Simulation summary

| compound | system | functional | remark | mixing enthalpy ΔH<sub>mix</sub> with respect to MoSTe and MoSeTe in the same 2D structure [meV/atom] |
|---|---|---|---|---|
| Mo<sub>4</sub>SSe<sub>3</sub>Te<sub>4</sub> | nanosheet | PET-MAD-S 1.6 (machine-learned potential) | doubtful: the cell and its end members may not have kept one structure | -2.960 |